Simulation summary

PET-OMAD-S (machine-learned potential) gives a neutral Hg-on-Zn antisite (site 2 of 3) in mercury zinc sulfide (Hg2Zn3S5) (space group Cm, #8) (30-site supercell, all Δμ = 0 relative to the elemental phases) a ΔE_f of 1.23 eV.

DFT (PBEsol) predicts that a neutral missing Ge atom (site 4 of 6) in Ge2SeTe (space group P3m1, #156) (36-site supercell, all Δμ = 0 relative to the elemental phases) has a ΔE_f of 0.46 eV.

DFT (r2SCAN) gives a neutral interstitial Li atom in β-silicon nitride (silicon-rich, 28 atoms/cell) (remark: doubtful: it includes the strain energy of another functional's geometry) a ΔE_f of 2.67 eV.

DFT (PBEsol) gives a neutral missing Sn atom in tin disulfide (SnS2) (space group I-42d, #122) (tin-rich, 30 atoms/cell) (remark: doubtful: it includes the strain energy of another functional's geometry) a ΔE_f of 2.20 eV.

MACE-MPA-0 (machine-learned potential) gives a neutral missing Ti atom (site 1 of 2) in hafnium titanium tungsten silicide (HfTi2WSi8) (space group Pm, #6) (24-site supercell, all Δμ = 0 relative to the elemental phases) a ΔE_f of 3.00 eV.

MACE-MPA-0 (machine-learned potential) gives a neutral missing Al atom (next to 8 Al and 4 Ti) in TiTaAl6 intermetallic (space group P4/mmm, #123) (32-site supercell, all Δμ = 0 relative to the elemental phases) a ΔE_f of 2.16 eV.

DFT (PBE) predicts that a neutral interstitial H atom in cubic silver oxide (oxygen-rich, 24 atoms/cell) has a ΔE_f of -0.11 eV.

DFT (LDA) gives a neutral Sb-on-Bi antisite in BiSbTe3 (space group R3m) (35-atom cell, from the pure elements) (remark: doubtful: it includes the strain energy of another functional's geometry) a ΔE_f of 0.21 eV.